We ran HSE06 on r2SCAN geometries on a Zn atom (bonded to 4 O; 2.36 Å from the defect) at interstitial H (charge -1; as a hydroxyl; nearest metals Zn at 2.4 Å, Ga at 2.4 Å, Zn at 2.7 Å, In at 3.1 Å and In at 3.3 Å) in glassy InGaZnO₄ (remark: such values missed their lab check; a learned potential made the glass; metals trap two of the electrons, and in HSE06 such forms are almost never as stable as charge +1; includes a lasting rearrangement of the glass; the sign means little, as η is near 1) and found that its nuclear quadrupole coupling constant C_Q of ⁶⁷Zn is -22.7 MHz.
We ran HSE06 on r2SCAN geometries on a Zn atom (bonded to 4 O; 2.58 Å from the defect) at interstitial H (charge -1; as a hydroxyl; nearest metals Ga at 2.2 Å, Zn at 2.2 Å, Ga at 2.5 Å, Zn at 2.6 Å and In at 3.1 Å) in a-In–Ga–Zn–O with cation ratio In:Ga:Zn = 4:2:3 (remark: such values missed their lab check; a learned potential made the glass; metals trap two of the electrons, and in HSE06 such forms are almost never as stable as charge +1; includes a lasting rearrangement of the glass) and found that its nuclear quadrupole coupling constant C_Q of ⁶⁷Zn is 46.7 MHz.
We ran HSE06 on r2SCAN geometries on a Zn atom (bonded to 4 O; to 5 O without the defect; 3.80 Å from the defect) at an O vacancy holding one H (charge +1; as H on metal; the missing O was bonded to 1 In, 1 Ga and 2 Zn; nearest metals Zn at 1.9 Å, Ga at 1.9 Å, In at 2.2 Å, Zn at 2.4 Å and In at 3.4 Å) in a-In–Ga–Zn–O with cation ratio In:Ga:Zn = 1:1:2 (remark: such values missed their lab check; a learned potential made the glass) and found that its nuclear quadrupole coupling constant C_Q of ⁶⁷Zn is -16.8 MHz.
When a Zn atom (bonded to 4 O at 1.96 to 2.10 Å) (the lower in coupling of 2 such) in amorphous indium-zinc oxide (1:3 In:Zn) (defect-free, melt-quenched sample 4) is calculated with LAK on r2SCAN geometries (remark: such values missed their lab check; a learned potential made the glass), the nuclear quadrupole coupling constant C_Q of ⁶⁷Zn is 16.5 MHz.